| Crystal | Case | Functional | Remark | Result |
|---|---|---|---|---|
| clean tungsten (110) surface | reaction Hf(OtBu)4 → C16H35HfO4* + H* (by C-H scission; Hf(OtBu)4 = tetrakis(tert-butoxo)hafnium) at a full inhibitor layer of pyridine (bound by pyridine → C5H4N* + ½ H2; 4.7 per nm²), less one molecule per cell,, A = 1.48 nm², P = 10 Pa | transition-state theory on optB88-vdW//r²SCAN+rVV10 | not checked against measurements; the inhibitors move aside, over an unknown barrier; with estimated vibrations | kB T² d ln k/dT for the reaction from the adsorbed state at 250 °C 1.25 eV; common logarithm of the forward reaction rate coefficient (per second, from the adsorbed state) at 250 °C -2.3; log10 of the reverse rate constant in s⁻¹ at 250 °C 10.8; log10 of the reactive sticking coefficient at 250 °C -11.1 |
| methylated a-SiO2 slab modeling SiOCH, bearing 2.8 Si-CH3 groups and 1.4 OH groups per nm² | reaction [C5H8O2]H* + RuO4 → [C5H8O2]ORuO2(OH)* at a full inhibitor layer of pivalic acid (bound by tBuCOOH + OH* → C5H9O2* + H2O; 0.7 per nm²), A = 1.45 nm², P = 10 Pa | transition-state theory on r²SCAN+rVV10 | not checked against measurements; one patch of a glass that a learned potential made; the slab may have a lower form; with estimated vibrations | kB T² d ln k/dT for the reaction from the adsorbed state at 250 °C 1.13 eV; log10 of the frequency factor for reaction of the adsorbed molecule in s⁻¹ at 250 °C 11.6; common logarithm of the forward reaction rate coefficient (per second, from the adsorbed state) at 250 °C 0.7; log10 of the reverse rate constant in s⁻¹ at 250 °C -4.6; log10 of the reactive sticking coefficient at 250 °C -9.9 |
| amorphous Si3N4 with surface densities of 4.3 NH2 and 4.3 NH per nm² | reaction NH2* + Si(OH)(OtBu)3 → C12H27O4Si* + NH3 (Si(OH)(OtBu)3 = tris(tert-butoxy)(hydroxy)silane), A = 1.16 nm², P = 10 Pa | transition-state theory on ωB97M-V//r²SCAN+rVV10 | r2SCAN+rVV10 missed its lab check on sticking probabilities; a lower path may exist; crowded by its periodic images; its edge-sharing tetrahedra may be unusually reactive; one patch of a glass that a learned potential made; the slab has a lower form; with estimated vibrations | kB T² d ln k/dT for the reaction from the adsorbed state at 250 °C 1.18 eV; common logarithm of the forward reaction rate coefficient (per second, from the adsorbed state) at 250 °C -0.2; log10 of the reverse rate constant in s⁻¹ at 250 °C -0.4; log10 of the reactive sticking coefficient at 250 °C -6.1 |
| a-Al2O3 with a surface OH coverage of 7.2 per nm² | reaction [C4H12NSi]* + Mo(MeCp)(CO)2(NO) → [C4H12NSi]Mo(MeCp)(CO)(NO)* + CO (Mo(MeCp)(CO)2(NO) = dicarbonyl(methylcyclopentadienyl)(nitrosyl)molybdenum) at a full inhibitor layer of bis(dimethylamino)dimethylsilane (bound by SiMe2(NMe2)2 + H* → SiC4H12N* + C2H7N; 1.8 per nm²), A = 1.11 nm², P = 10 Pa | transition-state theory on r²SCAN+rVV10 | not checked against measurements; an unconfirmed saddle; one patch of a glass that a learned potential made; the slab has a lower form; with estimated vibrations | kB T² d ln k/dT for the reaction from the adsorbed state at 250 °C 1.96 eV; log10 of the frequency factor for reaction of the adsorbed molecule in s⁻¹ at 250 °C 11.3; common logarithm of the forward reaction rate coefficient (per second, from the adsorbed state) at 250 °C -7.6; log10 of the reverse rate constant in s⁻¹ at 250 °C 5.8; log10 of the reactive sticking coefficient at 250 °C -20.3 |
| clean copper (111) surface | reaction [CH3O3S]* + Ru(tmm)(CO)3 → [CH3O3S]Ru(tmm)(CO)2* + CO (Ru(tmm)(CO)3 = tricarbonyl(trimethylenemethane)ruthenium) at a full inhibitor layer of methanesulfonic acid (bound by MeSO3H → CH3SO3* + ½ H2; 5.4 per nm²), less one molecule per cell,, A = 1.48 nm², P = 10 Pa | transition-state theory on optB88-vdW//r²SCAN+rVV10 | not checked against measurements; the reference layer relaxed to a lower form; with estimated vibrations | kB T² d ln k/dT for the reaction from the adsorbed state at 250 °C 1.67 eV; common logarithm of the forward reaction rate coefficient (per second, from the adsorbed state) at 250 °C -3.0; log10 of the reverse rate constant in s⁻¹ at 250 °C 7.7; EA (Arrhenius) for volatile product desorption at 250 °C 0.39 eV; log10(k_des/s⁻¹) of the gaseous product at 250 °C 10.3; log10 of the reactive sticking coefficient at 250 °C -14.4 |
| bare Ru(0001) | reaction HfCp(NMe2)3 → C11H22HfN3* + H* (by C-H scission; HfCp(NMe2)3 = (cyclopentadienyl)tris(dimethylamido)hafnium) at a full inhibitor layer of 1-hexyne (bound by BuCCH → C6H9* + ½ H2; 6.3 per nm²), less one molecule per cell,, 1.57 nm² cell, gas at 10 Pa | transition-state theory on optB88-vdW//r²SCAN+rVV10 | not checked against measurements; from a constrained structure, not a true saddle; with estimated vibrations | kB T² d ln k/dT for the reaction from the adsorbed state at 250 °C 5.17 eV; common logarithm of the forward reaction rate coefficient (per second, from the adsorbed state) at 250 °C -41.5; log10 of the reactive sticking coefficient at 250 °C -54.2 |
| OH-terminated a-HfO2 (6.7 groups/nm²) with MoOCl4 dissociatively chemisorbed as MoOCl3* + Cl* | reaction MoOCl3* + H2 → MoHOCl2* + HCl, A = 1.19 nm², P = 10 Pa | transition-state theory on rev-vdW-DF2//r²SCAN+rVV10 | not checked against measurements; a lower path may exist; one patch of a glass that a learned potential made; the precursor's own reaction is doubtful; the reference surface relaxed to a lower form | kB T² d ln k/dT for the reaction from the adsorbed state at 250 °C 1.17 eV; common logarithm of the forward reaction rate coefficient (per second, from the adsorbed state) at 250 °C -2.6; log10 of the reactive sticking coefficient at 250 °C -14.5 |
| OH-covered Cu2O(100) (5.6 bridging OH per nm²), a model for native Cu oxide | reaction [C6H6N]* + Hf(NMe2)4 → NMe2* + [C6H6N]Hf(NMe2)3 (Hf(NMe2)4 = tetrakis(dimethylamido)hafnium) at a full inhibitor layer of aniline (bound by aniline + OH* → C6H6N* + H2O; 4.2 per nm²), A = 1.43 nm², P = 10 Pa | transition-state theory on HSE06-D3(BJ)//r²SCAN+rVV10 | not checked against measurements; a surface atom is drawn up, over an unknown barrier; an inhibitor lifts off the surface, over an unknown barrier; from a constrained structure, not a true saddle; with estimated vibrations | kB T² d ln k/dT for the reaction from the adsorbed state at 250 °C 4.48 eV; common logarithm of the forward reaction rate coefficient (per second, from the adsorbed state) at 250 °C -33.2; log10 of the reactive sticking coefficient at 250 °C -46.2 |
| hydroxylated (-111) surface of monoclinic ZrO2, with 4.5 bridging OH groups per nm² | reaction O-H* + HfCl4 → O-HfCl3* + HCl at a full inhibitor layer of trimethoxy(propyl)silane (bound by Si(nPr)(OMe)3 + H* → SiC5H13O2* + CH4O; 2.3 per nm²), A = 1.33 nm², P = 10 Pa | transition-state theory on optB88-vdW//r²SCAN+rVV10 | not checked against measurements; other bonds change too; with estimated vibrations | kB T² d ln k/dT for the reaction from the adsorbed state at 250 °C 1.05 eV; common logarithm of the forward reaction rate coefficient (per second, from the adsorbed state) at 250 °C 1.2; log10 of the reverse rate constant in s⁻¹ at 250 °C 11.6; log10 of the reactive sticking coefficient at 250 °C -12.0 |
| amorphous Ta2O5 with 4.7 OH per nm², carrying the product of O-H* + Ru(tmm)(CO)3 → O-Ru(CO)3(tmm·H)* | reaction Ru(CO)3(tmm·H)* + H2 → RuH(CO)3(tmm·H)* + H* (with that H on an atom that held the fragment, and then RuC7H8O3 leaves to the gas), 1.27 nm² cell, gas at 10 Pa | transition-state theory on rev-vdW-DF2//r²SCAN+rVV10 | not checked against measurements; one patch of a glass that a learned potential made; the slab has a lower form | kB T² d ln k/dT for the reaction from the adsorbed state at 250 °C 1.07 eV; common logarithm of the forward reaction rate coefficient (per second, from the adsorbed state) at 250 °C 1.0; log10 of the reverse rate constant in s⁻¹ at 250 °C -0.3; EA (Arrhenius) for volatile product desorption at 250 °C 0.82 eV; log10(k_des/s⁻¹) of the gaseous product at 250 °C 11.3; log10 of the reactive sticking coefficient at 250 °C -9.9 |
| clean molybdenum (110) surface | reaction Mo(CO)6 → Mo(CO)5* + CO* at a full inhibitor layer of acetylacetone (enol) (bound by Hacac → C5H7O2* + ½ H2; 3.3 per nm²), A = 1.54 nm², P = 10 Pa | transition-state theory on optB88-vdW//r²SCAN+rVV10 | not checked against measurements; from a constrained structure, not a true saddle; with estimated vibrations | kB T² d ln k/dT for the reaction from the adsorbed state at 250 °C 1.19 eV; common logarithm of the forward reaction rate coefficient (per second, from the adsorbed state) at 250 °C -2.5; log10 of the reverse rate constant in s⁻¹ at 250 °C 8.4; log10(r_fwd / s⁻¹) per site at 250 °C, reverse reaction neglected -10.4 |
| amorphous InGaZnO4 with 6.9 OH per nm² | reaction [C4H9S]* + Hf(NMe2)4 → NMe2* + [C4H9S]Hf(NMe2)3 (Hf(NMe2)4 = tetrakis(dimethylamido)hafnium) at a full inhibitor layer of butanethiol (bound by BuSH + OH* → C4H9S* + H2O; 5.2 per nm²), 1.16 nm² cell, gas at 10 Pa | transition-state theory on rev-vdW-DF2//r²SCAN+rVV10 | not checked against measurements; a higher saddle may lie on the way; from a constrained structure, not a true saddle; one patch of a glass that a learned potential made; the slab has a lower form; with estimated vibrations | kB T² d ln k/dT for the reaction from the adsorbed state at 250 °C 2.50 eV; common logarithm of the forward reaction rate coefficient (per second, from the adsorbed state) at 250 °C -14.5; log10 of the reverse rate constant in s⁻¹ at 250 °C -1.9; log10 of the reactive sticking coefficient at 250 °C -28.3 |